{"formula": "RhRu5", "sg": "R32, no. 155", "case": "neutral carbon interstitial, 24-atom cell", "xc": "DFT-r2SCAN", "N(E) within ~0.4 eV of EF [states/eV per atom]": 0.852}
{"formula": "La5SiTe4", "sg": "I4/m, no. 87", "xc": "DFT-HSE06", "N(E) within ~0.2 eV of EF [states/eV per atom]": 0.465}
{"formula": "BeSe4Zn3", "sg": "R3m, no. 160", "xc": "DFT-r2SCAN", "mean atomic volume [Å^3/atom]": 21}
{"formula": "AsLa2O2PPd2", "sg": "P4mm, no. 99", "case": "neutral vacancy on the lanthanum sublattice (site 1 of 2), 32-atom cell", "xc": "r2SCAN+D3(BJ)+SOC", "N(E) within ~0.4 eV of EF [states/eV per atom]": 0.320}
{"formula": "AsCa2K2P", "sg": "P4mm, no. 99", "xc": "DFT-HSE06", "theoretical maximum gap around the Fermi energy [eV]": 2.233, "theoretical HOMO-LUMO gap [eV]": 2.233}
{"formula": "AlInScY", "sg": "P4mm, no. 99", "case": "neutral yttrium-on-indium antisite, 32-atom cell", "xc": "DFT-r2SCAN", "N(E) within ~0.4 eV of EF [states/eV per atom]": 0.676}
{"formula": "Ni7Al3", "sg": "C2/m", "case": "(010) surface, 3.6 Å film", "xc": "optPBE-vdW", "remark": "doubtful: it includes the strain energy of another functional's geometry", "surface energy γ [J/m²]": 2.1}
{"formula": "(11-20) F6KMnV surface", "sg": "P312, no. 149", "case": "5.5 Å film", "xc": "DFT-HSE06", "maximum local spin moment [μ_B]": 4.208}
{"formula": "BeCdSe2", "sg": "Pna21", "xc": "DFT-PBEsol", "theoretical energy gap [eV]": 1.8}
{"formula": "B4Co2FeNi", "sg": "Pm, no. 6", "case": "substitutional aluminum impurity at the boron site (site 3 of 4), 1 in 16", "xc": "DFT-r2SCAN", "energy of substitution [eV]": 2.2}
{"formula": "NbRh", "sg": "Pmma", "case": "Ag substituting for Rh (site 1 of 2), 1 in 12", "xc": "DFT (LDA)", "N(E) within ~0.4 eV of EF [states/eV per atom]": 0.882}
{"formula": "Sc5Al3", "sg": "I4/mmm", "case": "(100) surface, 10.9 Å film", "xc": "DFT-r2SCAN", "average nearest-neighbor distance [Å]": 2.932, "geometric slab thickness excluding atomic radii [Å]": 8.794, "separation of the closest pair of atoms [Å]": 2.874}
{"formula": "(1 0 0) La2Mn2O3Se2 surface", "sg": "I4/mmm, no. 139", "case": "6.0 Å film", "xc": "DFT-HSE06", "remark": "not the ground state", "E_vac − EF [eV]": 2.9}
{"formula": "Hf2S2SeTe", "sg": "P1, no. 1", "case": "neutral lithium interstitial, 24-atom cell, from the pure elements", "xc": "r2SCAN+D3(BJ)", "ΔEf [eV]": -1.6}
{"formula": "(1 1 0) Al5Ir4Pt surface", "sg": "P4/mmm, no. 123", "case": "8.3 Å film", "xc": "DFT-r2SCAN", "surface energy γ [J/m²]": 2.1}
{"formula": "YFeF6", "sg": "Fm-3m", "case": "(001) surface, 8.2 Å film", "xc": "PBEsol+DMFT", "largest long-lived d-shell local moment in the paramagnetic state [μ_B]": 4.806, "maximum equal-time d-shell moment [μ_B]": 4.824}